r2SCAN+rVV10 predicts that a polar orthorhombic HfO$_2$(111) thin film (space group Pca2_1) with chromium (111) top and bottom electrodes shorted together (6 cation planes thick, bcc Cr strained to fit the film, abrupt single-domain model, polarization counted from cubic fluorite, at the interface that the polarization points away from) (remark: not checked against measurements; the electrode is strained by up to 5.6%) has an O(film)–Cr(electrode) contacts per unit interface area of 15.6 per nm², a shortest O(film)–Cr(electrode) distance of 1.90 Å, a mean contact distance d(O_film–Cr_electrode) of 2.03 Å, a Hf(film)–Cr(electrode) contacts per unit interface area of 31.2 per nm², a shortest Hf(film)–Cr(electrode) distance of 2.82 Å and a mean contact distance d(Hf_film–Cr_electrode) of 3.30 Å.